At the rev-vdW-DF2 level, the reaction SiH2I2* → SiHI2* + H* on Si-terminated C54-TiSi2(111) precovered with 4.4 CH3CH(CH3)O per nm² (1.36 nm² cell) (remark: the layer has a lower arrangement that the search missed; the surface itself rearranges; counts from the reactant's rearranged layer; the top may be too high, as its layer is in a higher form than the reactant's; the search may have missed a lower arrangement of the layer) shows a d_TS(Si-H), breaking bond of 2.42 Å, a magnitude of the imaginary vibrational wavenumber at the saddle point, slab kept rigid of 3 cm^-1, a net charge on the adsorbate at the saddle point (Bader partitioning) of -1.12 e and a ΔZPE‡ (forward) of -0.08 eV.
According to rev-vdW-DF2, H transfer to the surface (SiH2Cl2* → SiHCl2* + H*) on the Si-terminated TaSi2(10-12) slab with a preadsorbed F layer of 15.7 atoms nm⁻² (1.53 nm² of surface per periodic cell) (remark: the layer has a lower arrangement that the search missed; the surface itself rearranges; counts from the reactant's rearranged layer; the search may have missed a lower arrangement of the layer; may include a further rebuilding of the surface) has a d_TS(Si-H), breaking bond of 2.11 Å, a magnitude of the imaginary vibrational wavenumber at the saddle point, slab kept rigid of 660 cm^-1, a net charge on the adsorbate at the saddle point (Bader partitioning) of -0.29 e and a ΔZPE‡ (forward) of -0.05 eV.
At the rev-vdW-DF2 level, the SiH4* → SiH3* + H* step on Co/Si-terminated CoSi(100) carrying 2.6 preadsorbed acetylacetonate (acac) ligands per nm² (1.56 nm² cell, acac: acetylacetonate) (remark: the barrier may be too high, as the path starts above the reactants' lowest state) shows a d_TS(Si-H), breaking bond of 2.41 Å, a magnitude of the imaginary vibrational wavenumber at the saddle point, slab kept rigid of 433 cm^-1, a net charge on the adsorbate at the saddle point (Bader partitioning) of -0.18 e and a ΔZPE‡ (forward) of -0.07 eV.
At the rev-vdW-DF2 level, H transfer to the surface (SiH2I2* → SiHI2* + H*) on the Si-terminated Mo3Si(110) slab with a preadsorbed O layer of 17.0 atoms nm⁻² (1.35 nm² of surface per periodic cell) (remark: the layer has a lower arrangement that the search missed; the barrier may be too high, as the path starts above the reactants' lowest state; the saddle has no imaginary mode on a rigid slab; the surface itself rearranges; counts from the reactant's rearranged layer; the top may be too high, as its layer is in a higher form than the reactant's; the search may have missed a lower arrangement of the layer; may include a further rebuilding of the surface; the saddle is mainly another motion than the bond's breaking) shows a d_TS(Si-H), breaking bond of 1.71 Å, a net charge on the adsorbate at the saddle point (Bader partitioning) of 0.03 e and a ΔZPE‡ (forward) of -0.06 eV.